Simulation summary

Boltzmann transport at a constant relaxation time (r2SCAN's bands fitted to HSE06's, with spin-orbit coupling) run on BiCuTe2 (R3m, no. 160), temperature: 300, bands: hse06 finished: thermopower of the undoped material at 300 K = -66 uV/K
Boltzmann transport at a constant relaxation time (r2SCAN's bands fitted to HSE06's, with spin-orbit coupling) run on Mg5ZnSb4 (P3m1, no. 156), temperature: 300, bands: hse06 finished: thermopower of the undoped material at 300 K = -200 uV/K
Boltzmann transport at a constant relaxation time (r2SCAN's bands fitted to HSE06's, with spin-orbit coupling) run on ZrMoTeSeS2 (P-3m1, no. 164), temperature: 300, bands: hse06 finished: thermopower of the undoped material at 300 K = -162 uV/K
Boltzmann transport at a constant relaxation time (r2SCAN's bands fitted to HSE06's, with spin-orbit coupling) run on AgInTe2 (R3m, no. 160), temperature: 300, bands: hse06 finished: thermopower of the undoped material at 300 K = -35 uV/K
Boltzmann transport at a constant relaxation time (r2SCAN's bands fitted to HSE06's, with spin-orbit coupling) run on Ag3SbTe4 (I-42m, no. 121), temperature: 300, bands: hse06 finished: thermopower of the undoped material at 300 K = -44 uV/K
Boltzmann transport at a constant relaxation time (r2SCAN's bands fitted to HSE06's, with spin-orbit coupling) run on La2GeTe (R-3m, no. 166) finished: thermopower of the undoped material at 300 K = -19 uV/K, transport effective mass of electrons for n = 10²⁰ cm⁻³ at 300 K = 0.19 mₑ, CRTA Seebeck coefficient α at an n-type carrier density of 10²⁰ cm⁻³ and 300 K = -24 uV/K, conductivity effective mass at a hole concentration of 10²⁰ cm⁻³ and 300 K = 0.39 mₑ, constant-relaxation-time thermoelectric power for 10²⁰ holes/cm³ at 300 K = -12 uV/K, complexity factor (n-type, 10²⁰ carriers/cm³, 300 K) = 4.1
Boltzmann transport at a constant relaxation time (r2SCAN's bands fitted to HSE06's, with spin-orbit coupling) run on Li2LaScHg2Sb4 (P-3m1, no. 164), temperature: 300, bands: hse06 finished: thermopower of the undoped material at 300 K = -17 uV/K
Boltzmann transport at a constant relaxation time (r2SCAN's bands fitted to HSE06's, with spin-orbit coupling) run on NiHf2S4 (C2/m) finished: thermopower of the undoped material at 300 K = -20 uV/K, transport effective mass of electrons for n = 10²⁰ cm⁻³ at 300 K = 0.29 mₑ, CRTA Seebeck coefficient α at an n-type carrier density of 10²⁰ cm⁻³ and 300 K = -26 uV/K, conductivity effective mass at a hole concentration of 10²⁰ cm⁻³ and 300 K = 0.30 mₑ, constant-relaxation-time thermoelectric power for 10²⁰ holes/cm³ at 300 K = -9 uV/K, complexity factor (n-type, 10²⁰ carriers/cm³, 300 K) = 8.6